Calculated properties

Task: estimate the ωB97X-D3(BJ) result for the transition state for the oxidative addition reaction Ni(CO)3 + HF → NiHF(CO)3 in the gas phase (singlet pathway).
Answer: F-H distance (breaking bond) 1.64 Å, F-H Mayer bond order (breaking bond) 0.16, Ni-F distance (forming bond) 1.93 Å, Ni-F Mayer bond order (forming bond) 0.56, Ni-H distance (forming bond) 1.42 Å and Ni-H Mayer bond order (forming bond) 0.67